Relaxed structures from a DFT study of the aqueous cleavage of the Si-C bond of Si(OH)2-CH2 in the ring Si(OH)2CH2(SiH2CH2) (a cluster model of SiC or SiCO) by HF; 3 further explicit waters

They can include metastable forms and fragments. Learned potentials proposed many of the starting structures.

The reactants' complex (2 C, 1 F, 15 H, 5 O and 2 Si atoms, singlet), relaxed in B3LYP-D4 in a continuum of water:
25
pbc="F F F"
O 1.442 0.256 0.634
Si 0.394 -0.821 -0.086
O -0.953 0.051 -0.445
C 0.072 -2.411 0.857
Si 0.334 -3.325 -0.791
C 0.999 -1.737 -1.602
F -0.748 3.329 2.046
O 0.907 2.929 0.377
O -0.584 2.432 -1.825
O -2.316 1.149 1.567
H 2.277 -0.068 1.006
H -1.792 1.941 1.826
H 0.874 -2.644 1.579
H -0.901 -2.521 1.359
H 1.295 -4.456 -0.739
H -0.938 -3.792 -1.4
H 2.101 -1.753 -1.669
H 0.588 -1.442 -2.578
H -0.008 3.167 1.313
H 0.417 2.874 -0.488
H 1.216 2.001 0.524
H -0.097 2.299 -2.652
H -0.767 1.526 -1.482
H -1.482 0.431 0.315
H -2.328 0.585 2.355

The products' complex (2 C, 1 F, 15 H, 5 O and 2 Si atoms, singlet), relaxed in B3LYP-D4 in a continuum of water:
25
pbc="F F F"
O -1.1 0.684 1.138
Si 0.445 1.175 1.373
O 0.747 2.453 0.415
C 1.656 -0.205 1.25
Si 1.932 -0.98 -0.442
C 0.374 -1.741 -1.136
F 0.544 1.798 2.87
O -1.757 -1.756 1.986
O 0.077 2.202 -2.16
O -2.272 1.058 -1.348
H -1.371 -0.223 1.457
H 0.557 2.38 -0.563
H 2.631 0.164 1.617
H 1.337 -1.006 1.941
H 2.991 -2.02 -0.316
H 2.451 0.058 -1.376
H -0.019 -2.508 -0.45
H 0.573 -2.22 -2.108
H -2.706 -1.87 2.159
H -1.949 0.937 -0.425
H -1.553 -2.406 1.294
H 0.615 1.529 -2.605
H -0.407 -0.978 -1.282
H -2.994 1.701 -1.283
H -0.802 1.773 -2.004

An intermediate (2 C, 1 F, 15 H, 5 O and 2 Si atoms, singlet), relaxed in B3LYP-D4 in a continuum of water:
25
pbc="F F F"
O 1.496 0.606 0.098
Si 0.186 -0.228 -0.624
O -1.385 0.222 -0.051
C 0.535 -1.684 -1.815
Si 1.011 -0.482 -3.174
C 0.123 0.894 -2.275
F 0.235 -1.289 0.805
O 0.871 1.636 2.556
O -1.554 0.823 2.416
O -1.077 -1.615 3.106
H 1.775 1.372 -0.424
H -1.807 0.875 -0.63
H -0.437 -2.15 -2.065
H 1.216 -2.48 -1.478
H 2.487 -0.275 -3.25
H 0.553 -0.824 -4.554
H 0.572 1.901 -2.258
H -0.908 0.99 -2.661
H -1.494 -0.104 2.835
H 1.008 2.596 2.516
H 1.18 1.285 1.679
H -0.622 1.237 2.561
H -1.567 0.615 1.398
H -1.814 -2.241 3.033
H -0.584 -1.682 2.254

An intermediate (2 C, 1 F, 15 H, 5 O and 2 Si atoms, singlet), relaxed in B3LYP-D4 in a continuum of water:
25
pbc="F F F"
O 1.005 1.227 0.397
Si -0.408 0.606 0.755
O -1.437 0.116 -0.295
C -0.717 0.454 2.541
Si 0.076 -1.055 3.372
C -0.407 -2.63 2.498
F 1.916 1.536 -1.821
O -0.144 2.524 -3.109
O 1.281 -0.792 -2.854
O -1.124 0.154 -2.757
H 1.399 1.364 -0.577
H -1.292 0.125 -1.705
H -1.807 0.397 2.699
H -0.328 1.356 3.044
H 1.551 -0.873 3.353
H -0.374 -1.065 4.788
H 0.021 -3.507 3.01
H -1.504 -2.741 2.478
H 0.684 2.272 -2.616
H -0.561 3.222 -2.582
H -0.042 -2.633 1.457
H 1.668 -0.913 -3.734
H 1.654 0.063 -2.506
H -0.879 1.126 -2.951
H -0.235 -0.332 -2.885

An intermediate (2 C, 1 F, 15 H, 5 O and 2 Si atoms, singlet), relaxed in B3LYP-D4 in a continuum of water:
25
pbc="F F F"
O -1.747 -0.588 -0.91
Si -0.87 0.632 -0.41
O 0.612 0.842 -0.813
C -1.723 1.743 0.743
Si -1.584 1.255 2.575
C 0.201 1.022 3.059
F 2.132 2.628 -0.143
O 2.409 -0.664 -2.19
O -1.118 -2.519 -2.425
O 1.452 -3.192 -2.018
H 1.588 -3.526 -1.119
H 1.754 -0.115 -1.691
H -2.792 1.788 0.477
H -1.281 2.748 0.636
H -2.226 2.337 3.363
H -2.357 0.002 2.779
H 0.782 1.934 2.847
H 0.287 0.797 4.134
H 1.496 1.905 -0.41
H 1.877 -2.294 -2.031
H 3.261 -0.491 -1.763
H -1.453 -1.353 -1.542
H -1.182 -2.277 -3.362
H -0.171 -2.8 -2.285
H 0.655 0.187 2.499
